Simulation summary

The initial uptake of tricarbonyl(trimethylenemethane)ruthenium after the inhibitor butanethiol (100 Pa; a layer with a one-molecule gap in each cell wherever it stays) on uncovered TiN(100) vs. amorphous Si3N4 functionalized with NH2 at 4.3/nm² and NH at 4.3/nm² (precursor supplied at 10 Pa) was studied in transition-state theory on optB88-vdW//r²SCAN+rVV10 (no better than guessing on published processes) (remark: r2SCAN+rVV10 missed its lab check on sticking probabilities; first steps on ideal surfaces, not a film's selectivity; one patch of a glass that a learned potential made; the limits are for a further step that takes 1 s or no time; the slab has a lower form; this approach missed its lab check on selectivity; uptake on TiN(100) is rough), where its lower-bound estimate of the decadic logarithm of the uptake-rate ratio of TiN(100) to Si3N4 at 150 °C equals -25.3, its lower-bound estimate of the decadic logarithm of the uptake-rate ratio of TiN(100) to Si3N4 at 250 °C equals -20.8, its lower-bound estimate of the decadic logarithm of the uptake-rate ratio of TiN(100) to Si3N4 at 350 °C equals -17.8, its upper bound on log10(r_TiN(100)/r_Si3N4) at 150 °C equals -20.4, its upper bound on log10(r_TiN(100)/r_Si3N4) at 250 °C equals -15.5 and its upper bound on log10(r_TiN(100)/r_Si3N4) at 350 °C equals -13.3.